Calculated properties

According to DFT-r2SCAN, oxygen interstitial near the heterointerface of an amorphous Al2O3 film on amorphous InGaZnO4 (1.5 Å deep in amorphous InGaZnO4 measured from interface 2, 0 state with 1 Al and 1 O neighbours, -2 state with 1 Al and 2 In neighbours) (remark: one site in one model; the glass itself may hold the carrier; includes a wider rearrangement of the stack; not converged with the cell's size; the same calculation in HSE06 missed its lab check) has a (0/-2) charge transition level above the VBM of amorphous InGaZnO4 of 0.54 eV.

According to DD-r2SCAN, a tantalum-for-hafnium substitution complexed with a barium-for-hafnium substitution in baddeleyite-type HfO2 (total magnetic moment 1 μB for q = 0 and 0 μB for q = -1, metastable configuration at q = -1) (remark: one charge is never the lowest (negative U); the host also self-traps holes; such values missed their lab check) has an emission bandwidth at 0 K for hole capture by a center of charge -1 of 0.44 eV.

At the ωB97M-V//ωB97X-D3(BJ) level, the gas-phase dissociative electron attachment e⁻ + AsMe2(SiMe3) → AsMe(SiMe3) + CH3⁻ (remark: not checked against measurements) shows a thermodynamic energy threshold E_thr at 0 K of 2.62 eV.

According to r2SCAN ΔSCF on HSE06 geometries, a Si atom (bonded to 1 H at 1.46 Å and 3 O at 1.59 to 1.69 Å; bonded to the added H; 0.1 Å into the amorphous Al2O3 from the interface) at an O vacancy with added 2 H (charge +2; 0.4 Å into the amorphous Al2O3 from the interface) in a stack of a-Al2O3/a-SiO2 stack (remark: atoms' shifts narrowly missed their lab check; one small model of the interface; includes a wider rearrangement of the stack; the frozen core made Si's shifts 12% too large in test molecules; includes this model's interface dipole) has a silicon 2p binding energy minus its average over the interior of the amorphous SiO2 lacking the defect of 0.35 eV.

According to dielectric-dependent r2SCAN hybrid on r2SCAN geometries, C-site O at a perfect (undissociated) screw dislocation in cubic SiC in F-43m (Burgers vector 1/2⟨110⟩, line along ⟨110⟩, core structure: glide set, reconstructed with a double period, one defect per 12.3 Å of line) (remark: the same calculation in r2SCAN missed its lab check in Si) has a dislocation binding energy of the defect with charge +2, positive if attractive of 2.10 eV.

According to DFT-r2SCAN, a Zn atom (bonded to 5 O; 3.80 Å from the defect) at interstitial H (charge -1; as a hydroxyl; nearest metals Zn at 2.4 Å, Zn at 2.4 Å, Zn at 2.4 Å, Zn at 2.7 Å and Ga at 2.9 Å) in amorphous gallium zinc oxide with an atomic Ga:Zn ratio of 1:2 (remark: such values missed their lab check; a learned potential made the glass; it may ionize in a larger cell; metals trap two of the electrons, and in HSE06 such forms are almost never as stable as charge +1; includes a lasting rearrangement of the glass) has a ⁶⁷Zn quadrupolar coupling constant C_Q of 13.7 MHz and a ηQ of 0.31.

According to HSE06 on r2SCAN geometries, an In atom (bonded to 6 O; 3.43 Å from the defect) at an O vacancy holding one H (charge +1; as H on metal; the missing O was bonded to 3 In and 1 Ga; nearest metals Ga at 1.8 Å, In at 2.2 Å, In at 2.3 Å, In at 2.8 Å and Ga at 3.4 Å) in amorphous indium gallium oxide with an atomic In:Ga ratio of 3:1 (remark: such values missed their lab check, which had only other elements; a learned potential made the glass; the sign means little, as η is near 1) has a ¹¹⁵In quadrupole coupling C_Q (eQV_zz/h) of -197 MHz.

At the r2SCAN with HSE06 band edges + a polaron self-interaction correction level, a calcium-for-yttrium substitution in orthorhombic YF3 in Pnma (remark: this method missed its lab check on levels) shows a zero-phonon line energy E_ZPL for capture of an electron by the defect with charge 0 of 8.07 eV, a lattice relaxation energy for electron capture by the 0 charge state of 2.67 eV, an average phonon energy ⟨ħω⟩ for electron trapping at a defect of charge 0 of 54 meV, a lower-bound Huang-Rhys factor for capture of an electron by the defect with charge 0 of 49.2, a classical barrier for nonradiative electron capture in the 0 charge state of 2.74 eV and a FWHM at 300 K of the luminescence from electron capture by a centre of charge 0 of 1.01 eV.